Calculated properties

| Formula | System | Theory | Remark | Core-level Cl 2p3/2 binding-energy shift (relative to Cl bonded to Hf in gaseous HfCl4) [eV] |
|---|---|---|---|---|
| α-cristobalite SiO2(101) with 4.9 single silanols per nm² | Cl atom (in C3H7Cl2HfO; bonded to Hf; accepting an H bond from O; one of 2 alike) of the adsorbed product of the step O-HfCl3* + iPrOH → O-HfCl2(OiPr)* + HCl (earlier: HfCl4 binds at O-H and loses Cl as HCl), coverage 0.61 per nm² | PBEsol ΔSCF on r²SCAN+rVV10 geometries | not checked against measurements; the product may have lower forms | -1.37 |